Calculated properties

formula, space group, system, functional, remark, result
cubic Y₂O₃, "Ia3̄, #206", "Ca–Hf defect pair (Ca_Y–Hf_Y), charge -1, spin 1/2, on the Y site with 6 O at a mean 2.28 Å and the Y site with 6 O at a mean 2.28 Å, about C1 symmetry, nucleus: Y with 6 O at 2.24 to 2.39 Å, 3.8 Å from the atom with the most spin", hybrid DFT (HSE06), "hardly checked against measurements for such a metal; the orbital term is left out, and may be large; the isotropic part lacks core polarization", smallest-magnitude principal component of A(⁸⁹Y) -18.6 MHz; ⁸⁹Y HFC principal value (middle in magnitude) -19.6 MHz; largest-magnitude principal value of the ⁸⁹Y hyperfine tensor -27.0 MHz
"CF adsorbed on hydroxylated anatase TiO2(001), with 4.7 terminal OH per nm²", -, "coverage 0.78 per nm², intact", RPBE-D3//r2SCAN+rVV10, "not checked against measurements; a self-trapped state could be lower; the gap nearly closes, so it's sensitive to the cell and method; the real surface's reconstruction is left out; at best metastable, as a reacted form is lower in r2SCAN+rVV10; a bond of the surface opens", adsorbate binding energy Eb (more negative = stronger binding) -3.05 eV